formula; symmetry; theory; result
HfFe6Ge4Si2; P6/mmm; r2SCAN meta-GGA; Fermi-level density of states g(EF) in the presence of SOC 0.30 per eV per atom
V₂WRh₅; Pbam; r2SCAN meta-GGA; "Fermi-level density of states g(EF) in the presence of SOC 0.66 per eV per atom; cohesive energy with SOC 5.71 eV atom⁻¹"
Ca₃Pa₂PuN₆; C2/m; r2SCAN meta-GGA; Fermi-level density of states g(EF) in the presence of SOC 0.47 per eV per atom
Ba7PtAg4; Cm; r2SCAN meta-GGA; Fermi-level density of states g(EF) in the presence of SOC 0.68 per eV per atom
BaIrAl2; Cmcm; r2SCAN meta-GGA; Fermi-level density of states g(EF) in the presence of SOC 0.43 per eV per atom
Mo₃Fe₈Ir; P3m1; r2SCAN meta-GGA; Fermi-level density of states g(EF) in the presence of SOC 0.93 per eV per atom
Hf₅TaCo₆; Immm; r2SCAN meta-GGA; "Fermi-level density of states g(EF) in the presence of SOC 0.51 per eV per atom; cohesive energy with SOC 5.82 eV atom⁻¹"
Sc₅Ir₆Al; Immm; r2SCAN meta-GGA; "Fermi-level density of states g(EF) in the presence of SOC 0.08 per eV per atom; cohesive energy with SOC 6.24 eV atom⁻¹"